When the decomposition of HCOOH* to COOH* + H* on the (321) surface of molybdenum precovered with ethylbenzene at 1.2 molecules per square nanometer (1.67 nm² cell, PhEt: ethylbenzene) is calculated with r2SCAN+rVV10//rev-vdW-DF2 (remark: the same calculation in rev-vdW-DF2 missed its lab check on clean surfaces' barriers; any barrier to entering the layer is left out), the apparent activation energy relative to the gas-phase reactant is -1.74 eV.